Crystal & Case & Functional & Remark & IAO partial charge on In in the ground state [e] \\
\hline
a-HfO$_2$ on a-In$_3$GaZn$_2$O$_8$ & In atom (bonded to 5 O at 2.02 to 2.20 Å; 2.9 Å from the defect's centre; 1.1 Å into the amorphous In3GaZn2O8 from the interface) at interstitial O (charge 0; 1.0 Å into the amorphous HfO2 from the interface) in a stack & HSE & one small model of the interface & 1.20 \\